Computed values

Calculations on the first transition state in the aqueous cleavage of the Si-O bond of Si(CF3)(OH)2-OSiH3 (a cluster model of a low-k film or a silane's monolayer) by HF (3 further explicit waters, etchant at 1 mol/L, associative path; at this point: Si-F forms and 2 H transfers) with B3LYP-D4/C-PCM yield a d(Si–O) for the bond to the leaving group of 1.620 angstrom, an imaginary-mode frequency νi (magnitude) of 181 cm-1, a forming Si–F bond distance of 2.349 angstrom and an angle between the forming bond and the leaving-group bond of 83 °.
With TASK on r2SCAN geometries, we obtain for Sc-substituted GaN (P63mc, Ga-site dopant fraction 6.25%, dopant concentration 2.7×10²¹ cm⁻³) (non-SOC calculation, ordered array of neutral impurities, host at its undoped r2SCAN lattice constants) (remark: not checked against measurements) an EV(doped) − EV(undoped) with the host cores aligned of -0.099 eV, a band-unfolding weight of the VBM state of 91 %, a scandium character of the valence band edge of 1.0 %, a change in CBM energy due to doping, with the host atom cores as reference of 0.115 eV, a band-unfolding weight of the CBM state of 96 % and a Sc contribution to the conduction band minimum of 0.6 %.